Computed values

Q: What does hybrid DFT (HSE06) give for NaOsO3 (R-3c, rhombohedral)?
A: The magnetic moment is 0.00 Bohr magnetons per atom.

Task: estimate the HSEsol result for FeGe2 (iron digermanide) (I4/mcm, tetragonal) (+0.8% isotropic strain within the (110) plane).
Answer: magnetic moment 0.69 Bohr magnetons per atom

Task: estimate the DFT (r2SCAN) result for Ni3In (P63/mmc, hexagonal) (-2.4% [1-100] uniaxial strain).
Answer: magnetic moment 0.21 Bohr magnetons per atom

Task: estimate the vdW-DF-C09 result for SrVO2 (C2/m, monoclinic).
Answer: magnetic moment 0.00 Bohr magnetons per atom

Task: estimate the DFT (r2SCAN) result for Rh2CoNi (C2/m, monoclinic).
Answer: magnetic moment 1.09 Bohr magnetons per atom

Q: What does HISS give for CrRh2 (C2/m, monoclinic)?
A: The magnetic moment is 0.57 Bohr magnetons per atom.

Task: estimate the hybrid DFT (HSE06) result for MnS2 (manganese disulfide) (R-3m, rhombohedral).
Answer: magnetic moment 1.00 Bohr magnetons per atom

Task: estimate the hybrid DFT (HSE06) result for L12 PtNi3 (-1% isotropic strain within the (110) plane) (remark: doubtful: the cell isn't fully relaxed).
Answer: magnetic moment 0.83 Bohr magnetons per atom
Measurements on unstrained PtNi3 (Cu3Au type (L1_2), ordered, Pm-3m) find a saturation moment per atom of 0.38 μB (annealed, ordered; extrapolated to 0 K).

Q: What does rVV10 give for MnCoNi4 (Pmm2, orthorhombic) (under 5 GPa)?
A: The magnetic moment is 1.09 Bohr magnetons per atom.

Task: estimate the vdW-DF-C09 result for VZnSe2 (P-4m2, tetragonal) (with the lattice vectors of VMnSe2).
Answer: magnetic moment 0.00 Bohr magnetons per atom

Task: estimate the HISS result for Pt3Ni2Au (P4/mmm, tetragonal) (under 7.5 GPa).
Answer: magnetic moment 0.57 Bohr magnetons per atom

Q: What does DFT (LDA) give for Sc2MnRu2Sn (P-3m1, trigonal)?
A: The magnetic moment is 0.45 Bohr magnetons per atom.